Calculated properties

Task: estimate the AK13 result for monoclinic AlAs2B3Sb2 in Cm.
Answer: hole effective mass (harmonic mean over directions) 0.224 m₀

Q: What does AM05 give for monoclinic strontium calcium cadmium sulfide SrCa4CdS6 in C2/m?
A: The hole effective mass (harmonic mean over directions) is 0.561 m₀.

Task: estimate the LDA result for InSeF in C2/m.
Answer: hole effective mass (harmonic mean over directions) 0.622 m₀

Q: What does r²SCAN+D4 give for SrZnO2 in R-3m?
A: The hole effective mass (harmonic mean over directions) is 1.374 m₀.

Q: What does LDA give for monoclinic Ga2S2Te in Cc?
A: The hole effective mass (harmonic mean over directions) is 0.495 m₀, the shear modulus (VRH average) is 19.95 GPa, the VRH-averaged elastic modulus E is 49.97 GPa, the Voigt-Reuss-Hill Poisson ratio ν_VRH is 0.252 and the polycrystalline P-wave velocity is 3.646 km/s.

Task: estimate the HSE06 result for rhombohedral magnesium palladium oxide MgPdO3 in R-3 (remark: doubtful).
Answer: hole effective mass (harmonic mean over directions) 3.000 m₀

Q: What does PBEsol give for HfPb2GeO8 in Cmm2 (remark: doubtful: the gap is so narrow that the bands may be inverted)?
A: The hole effective mass (harmonic mean over directions) is 1.791 m₀.

Q: What does AK13 give for orthorhombic Hf2O2PbS4Sr in Imm2 (remark: doubtful)?
A: The hole effective mass (harmonic mean over directions) is 1.290 m₀.

Q: What does LDA (VWN) give for MgTiRhAl in F-43m?
A: The hole effective mass (harmonic mean over directions) is 1.028 m₀.

Task: estimate the r2SCAN result for orthorhombic LuN2OTa in Pmc2_1.
Answer: hole effective mass (harmonic mean over directions) 0.673 m₀

Q: What does r2SCAN give for tetragonal B4InPSb4 in I-4?
A: The hole effective mass (harmonic mean over directions) is 0.219 m₀.

Task: estimate the HSE06 result for rhombohedral Mg3NbO8Sb in R3m (remark: doubtful).
Answer: hole effective mass (harmonic mean over directions) 1.484 m₀